[r²SCAN] Sr2Au2Sb [C2/m], neutral Sb on the Au site, 30-atom cell, from the pure elements: ΔEf = -0.27 eV
[r²SCAN] Li2TlI3 [P-4m2], neutral I vacancy (4-fold site), 48-atom cell, from the pure elements: ΔEf = 4.04 eV
[HSE] Ta4SnC2As [P-6m2], neutral Sn on the As site, 32-atom cell, from the pure elements (remark: doubtful: it includes the strain energy of another functional's geometry): ΔEf = 2.09 eV
[MACE-MPA-0 (machine-learned potential)] LiScTi2O6 [Pmc21], neutral O vacancy (next to 1 Li and 2 Ti), 40-atom cell, from the pure elements: ΔEf = 5.18 eV
[HSE] In5N2PAs2 [Imm2], neutral N vacancy, 30-atom cell, from the pure elements (remark: doubtful: it includes the strain energy of another functional's geometry): ΔEf = 0.94 eV
[PET-OMat-S (machine-learned potential)] Tl2Cu2ZrS4 [C2/m], neutral S-on-Cu antisite, 27-atom cell, from the pure elements: ΔEf = 1.39 eV
[SCAN+rVV10] Sn3GeSi2 [I-4m2], neutral Sn vacancy (next to 4 Si), 30-atom cell, from the pure elements (remark: doubtful: it includes the strain energy of another functional's geometry): ΔEf = 2.14 eV
[r²SCAN] Sr2Ir3Rh [R-3m], neutral Ir vacancy, 24-atom cell, from the pure elements: ΔEf = 1.31 eV
[HSE] Au3Ag [Cmmm], neutral Au vacancy (next to 4 Ag and 8 Au), 32-atom cell, Au-rich (remark: doubtful: it includes the strain energy of another functional's geometry): ΔEf = 0.73 eV
[r2SCAN+rVV10] Pt3Se4 [R-3m], neutral N interstitial, 28-atom cell, Se-rich: ΔEf = 3.32 eV
[rMS-RPBEl] ordered In0.25Ga0.75As [Pm], neutral interstitial In, 32-atom cell, from the pure elements (remark: doubtful: it includes the strain energy of another functional's geometry): ΔEf = 2.66 eV
[r2SCAN+rVV10] LaCo2Zn5 [Immm], neutral Zn interstitial, 32-atom cell, from the pure elements (remark: doubtful: it includes the strain energy of another functional's geometry): ΔEf = 0.90 eV
[r²SCAN] CrTi2NbN4 [R3m], neutral interstitial N, 32-atom cell, from the pure elements: ΔEf = 5.12 eV
[LDA] La2Ag3Cu2 [C2/m], neutral N interstitial, 28-atom cell, from the pure elements (remark: doubtful: it includes the strain energy of another functional's geometry): ΔEf = -1.80 eV
[SevenNet-0 (machine-learned potential)] Hf4TiCN4 [I4/m], neutral interstitial C, 30-atom cell, from the pure elements: ΔEf = 2.34 eV
[r2SCAN+D3(BJ)] CsCuBr3 [C2221], neutral Cs vacancy (18-fold site), 40-atom cell, from the pure elements (remark: doubtful: it includes the strain energy of another functional's geometry): ΔEf = 5.08 eV
[PET-MAD-S 1.6 (machine-learned potential)] Pt4PdAu [P4/mmm], neutral Pt-on-Pd antisite, 24-atom cell, from the pure elements: ΔEf = 0.04 eV
[MS-B86bl] Mg4La3Sc [P4/mmm], neutral Mg vacancy (9-fold site), 32-atom cell, from the pure elements (remark: doubtful: it includes the strain energy of another functional's geometry): ΔEf = 1.48 eV
[SevenNet-l3i5 (machine-learned potential)] Ag3AuS2 [C2/c], neutral Au on the Ag site (6-fold site), 24-atom cell, from the pure elements: ΔEf = 0.17 eV
[GGA-PBEsol] Mo7Cr [R-3m], neutral Mo vacancy (site 1 of 3), 32-atom cell, Cr-rich (remark: doubtful): ΔEf = 3.02 eV
[r²SCAN] La3P2S [P-3m1], neutral La vacancy (next to 3 P and 3 S), 54-atom cell, from the pure elements (remark: doubtful): ΔEf = 4.31 eV
[MS-PBEl] Ag3Ga2Al6 [R-3m], neutral Al vacancy (next to 9 Al and 3 Ga), 44-atom cell, from the pure elements (remark: doubtful: it includes the strain energy of another functional's geometry): ΔEf = 0.56 eV
[r²SCAN] Ru2InSn [P4/mmm], neutral In vacancy, 32-atom cell, from the pure elements (remark: doubtful): ΔEf = 2.96 eV
[r2SCAN+rVV10] HfTi2O6 [P1], neutral O vacancy (site 1 of 6), 36-atom cell, from the pure elements: ΔEf = 5.51 eV
[TM] LaZnAl [C2/m], neutral Zn on the Al site, 24-atom cell, from the pure elements (remark: doubtful: it includes the strain energy of another functional's geometry): ΔEf = 0.25 eV
[r²SCAN] Ba6AgN [R-3], neutral C interstitial, 32-atom cell, from the pure elements: ΔEf = -0.25 eV
[SevenNet-l3i5 (machine-learned potential)] NaCd2GaO4 [I-42m], neutral Na vacancy, 40-atom cell, from the pure elements: ΔEf = 3.42 eV
[GAM] ZrInSn [Cmcm], neutral Zr vacancy, 36-atom cell, from the pure elements (remark: doubtful: it includes the strain energy of another functional's geometry): ΔEf = 2.37 eV
[GGA-PBEsol] CuCd2InSe4 [Cm], neutral Cd on the In site, 32-atom cell, from the pure elements: ΔEf = 0.31 eV
[PET-OMAD-S (machine-learned potential)] TiNb14Al [P4/mmm], neutral Ti-on-Nb antisite (site 2 of 5), 32-atom cell, from the pure elements: ΔEf = 0.11 eV
[HSE] K2AuBr4 [P4/mmm], neutral Br vacancy, 28-atom cell, from the pure elements (remark: doubtful: it includes the strain energy of another functional's geometry): ΔEf = 0.68 eV
[r²SCAN] Y2Pd6B [Fm-3m], neutral B vacancy, 36-atom cell, from the pure elements: ΔEf = -0.56 eV